First-principles data

Ga2GeTe4 (P-3m1) by DFT-r2SCAN => D_calc 5.36 g cm⁻³, E_hull (compound itself excluded from the hull) 49 meV/atom, cohesive energy per atom 2.90 eV/atom
LuAg2 (I4/mmm, No. 139) by DFT-r2SCAN => D_calc 10.78 g cm⁻³, E_hull (compound itself excluded from the hull) -53 meV/atom, cohesive energy per atom 3.67 eV/atom, N(E_F) 0.32 per eV per atom
MgRuGe (P4/nmm, No. 129) by DFT-r2SCAN => D_calc 6.36 g cm⁻³, E_hull (compound itself excluded from the hull) -87 meV/atom, cohesive energy per atom 4.33 eV/atom, N(E_F) 0.31 per eV per atom
TaRh2B2 (Imm2, No. 44) by DFT-r2SCAN => D_calc 12.06 g cm⁻³, E_hull (compound itself excluded from the hull) 19 meV/atom, cohesive energy per atom 6.85 eV/atom, N(E_F) 0.36 per eV per atom
Cu3VO4 (copper(I) vanadate) (Pmn21, No. 31) by DFT-r2SCAN => D_calc 5.72 g cm⁻³, E_hull (compound itself excluded from the hull) 25 meV/atom, cohesive energy per atom 4.83 eV/atom
TiTcSi4 (P4/mmm, No. 123) by DFT-r2SCAN => D_calc 5.39 g cm⁻³, E_hull (compound itself excluded from the hull) 84 meV/atom, cohesive energy per atom 5.39 eV/atom, N(E_F) 0.24 per eV per atom
ZrBeB (I41md, No. 109) by DFT-r2SCAN => D_calc 5.24 g cm⁻³, cohesive energy per atom 5.85 eV/atom, N(E_F) 0.41 per eV per atom
NaHfReH6 (F-43m) by r2SCAN+rVV10 => D_calc 8.68 g cm⁻³, E_hull (compound itself excluded from the hull) 12 meV/atom, cohesive energy per atom 3.66 eV/atom
SnWO4 (P213) by r2SCAN+rVV10 => D_calc 6.45 g cm⁻³, E_hull (compound itself excluded from the hull) 54 meV/atom, cohesive energy per atom 5.89 eV/atom
Be2SiS4 (I-42m, No. 121) by DFT-r2SCAN => D_calc 2.42 g cm⁻³, E_hull (compound itself excluded from the hull) 42 meV/atom, cohesive energy per atom 4.42 eV/atom
Ba2PdHg (Fm-3m) by DFT-r2SCAN => D_calc 7.45 g cm⁻³, E_hull (compound itself excluded from the hull) 97 meV/atom, cohesive energy per atom 2.65 eV/atom, N(E_F) 0.86 per eV per atom
famatinite (Cu3SbS4) by r2SCAN+rVV10 => D_calc 4.78 g cm⁻³, E_hull (compound itself excluded from the hull) 17 meV/atom, cohesive energy per atom 3.75 eV/atom; vs experiment: density 4.635 g/cm³ (famatinite, 300 K)
Hg3(SO4)S2 (R3m, No. 160) by rev-vdW-DF2 => D_calc 5.31 g cm⁻³, E_hull (compound itself excluded from the hull) 23 meV/atom
K2Li3InO4 (P21/c) by DFT-r2SCAN => D_calc 3.46 g cm⁻³, E_hull (compound itself excluded from the hull) 19 meV/atom, cohesive energy per atom 3.81 eV/atom
Li2NiN (P6/mmm, No. 191) by DFT-r2SCAN => D_calc 3.36 g cm⁻³, E_hull (compound itself excluded from the hull) 7 meV/atom, cohesive energy per atom 3.53 eV/atom, N(E_F) 0.31 per eV per atom
TlInBr2 (Pmmn, No. 59) by optB86b-vdW => D_calc 6.08 g cm⁻³, E_hull (compound itself excluded from the hull) 8 meV/atom